With BLYP, we obtain for the (110) surface of In3Te (P4/mmm) (13.9 Å film) (remark: doubtful: it includes the strain energy of another functional's geometry) an E$_{surf}$ of 0.04 J m-2.

With v2-sregTM, we obtain for the (010) facet of BiSbSc$_{2}$ (#57) (d$_{slab}$ = 7.2 Å) a work function of 4.63 eV.

Calculations on the (100) surface of Lu2Au2In (P4/mbm) (7.7 Å film) with PBEsol yield an E$_{surf}$ of 1.45 J m-2.

Calculations on the (001) facet of Ca$_{2}$SrTe$_{3}$ (#71) (d$_{slab}$ = 6.8 Å) with r²SCAN yield a calculated band-gap energy of 1.17 eV.

Calculations on a Ca-on-Ta substitution in MoNTa (#129) (site fraction 1/8) with PBEsol yield a N(E) within ~0.4 eV of E$_{F}$ of 0.298 states/eV per atom.

Calculations on a vanadium-on-Sn substitution in Al$_{2}$O$_{5}$Sn (#63) (site fraction 1/6) with r²SCAN yield a total spin moment m$_{s}$ of the cell of 1 Bohr magnetons and a largest single-site spin moment (m$_{max}$) of 0.838 Bohr magnetons.

With r²SCAN, we obtain for a Ge-on-Nb substitution in cubic perovskite BaNbO$_{3}$ (site fraction 1/8) (remark: doubtful) a N(E) within ~0.4 eV of E$_{F}$ of 0.269 states/eV per atom.

Calculations on Mo2W6Cr (Immm) with PET-OMat-S (machine-learned potential) yield a bulk modulus B of 276 GPa.

Calculations on the (010) surface of BaBi2O6 (Fddd) (8.1 Å film) with optPBE-vdW yield an ionization potential (IP) of 6.59 eV.

With HSE06, we obtain for the (11-20) surface of CsScMnBr6 (P312) (13.6 Å film) a net magnetization of 0.56 μB per atom.

With PBEsol, we obtain for Zn substituting for Hf in rock-salt HfN (Fm-3m) (1 in 16) (remark: doubtful) a substitutional energy of 3.70 eV.

With r2SCAN-L, we obtain for AuSn4Sb (C2/c) (remark: doubtful: it includes the strain energy of another functional's geometry) a heat of formation of 0.08 eV atom⁻¹.

With M05, we obtain for a neutral vacancy on the Al sublattice (next to 4 P) in Al$_{3}$GaP$_{3}$Sb (#156) (32-atom supercell) a calculated electronic gap between occupied and empty levels of 0.000 eV.

Calculations on a neutral Al vacancy in Sr3Ga3Al2 (P21/m) (32-atom cell, from the pure elements) with HSE06 (remark: doubtful: it includes the strain energy of another functional's geometry) yield a defect formation enthalpy ΔH$_{f}$ of 1.61 eV.

Calculations on the (11$\bar{2}$0) facet of BiCdCl$_{6}$K (#149) (d$_{slab}$ = 3.5 Å) with MACE-MPA-0 (machine-learned potential) yield an E$_{surf}$ of 0.18 J m-2.

With r²SCAN, we obtain for a Ga-on-Zn substitution in Ag$_{3}$Y$_{4}$Zn (#123) (site fraction 1/4) a cell length a of 3.599 Å, a c of 14.53 Å, a mean dopant-site bond length (CN = 8) of 3.096 Å and a volume change per atom of 0.079 %.